DFT results

RPBE + a wind-force scattering model gives the vacancy-mediated jump of one V solute atom into an adjacent vacant W site in cubic wolfram (space group Im-3m, #229) (migration path of 2.74 Å, initial-to-final site vector (0.5, 0.5, 0.5) in crystal coordinates) (remark: the same calculation in r2SCAN missed its lab check; the calculated sign isn't robust; its sign is often wrong in transition metals) an electron-wind coefficient K, the wind's effective charge times the resistivity (negative if pushed along the electron flow) (current along the jump) of 35 μΩ cm.
PBEsol + a wind-force scattering model gives the vacancy-mediated jump of one V solute atom into an adjacent vacant Ru site in hexagonal elemental ruthenium (space group P6$_3$/mmc, #194) (migration path of 2.64 Å, initial-to-final site vector (0.33, 0.67, 0.5) in crystal coordinates) (remark: the same calculation in r2SCAN missed its lab check; its sign is often wrong in transition metals) an electron-wind coefficient K, the wind's effective charge times the resistivity (negative if pushed along the electron flow) (current along the jump) of 112 μΩ cm.
LAK + a wind-force scattering model gives the vacancy-mediated jump of one Mo solute atom into an adjacent vacant Ta site in cubic elemental tantalum (space group Im-3m, #229) (migration path of 2.86 Å, initial-to-final site vector (0.5, 0.5, 0.5) in crystal coordinates) (remark: the same calculation in r2SCAN missed its lab check; its sign is often wrong in transition metals) an electron-wind coefficient K, the wind's effective charge times the resistivity (negative if pushed along the electron flow) (current along the jump) of 96 μΩ cm.
PBEsol + a wind-force scattering model gives the vacancy-mediated jump of one Sn solute atom into an adjacent vacant Al site in cubic aluminium (space group Fm-3m, #225) (migration path of 2.83 Å, initial-to-final site vector (0, 0.5, 0.5) in crystal coordinates) (remark: the same calculation in r2SCAN missed its lab check) an electron-wind coefficient K, the wind's effective charge times the resistivity (negative if pushed along the electron flow) (current along the jump) of -183 μΩ cm.
LAK + a wind-force scattering model gives the vacancy-mediated jump of one Zr solute atom into an adjacent vacant Au site in cubic gold (space group Fm-3m, #225) (migration path of 2.92 Å, initial-to-final site vector (0, 0.5, 0.5) in crystal coordinates) (remark: the same calculation in r2SCAN missed its lab check; may depend on the cell's size) an electron-wind coefficient K, the wind's effective charge times the resistivity (negative if pushed along the electron flow) (current along the jump) of -466 μΩ cm.
r2SCAN + a wind-force scattering model gives the vacancy-mediated jump of one Re solute atom into an adjacent vacant Rh site in cubic metallic rhodium (space group Fm-3m, #225) (migration path of 2.69 Å, initial-to-final site vector (0, 0.5, 0.5) in crystal coordinates) (remark: this method missed its lab check; not relaxed in its magnetic state; its sign is often wrong in transition metals) an electron-wind coefficient K, the wind's effective charge times the resistivity (negative if pushed along the electron flow) (current along the jump) of 130 μΩ cm.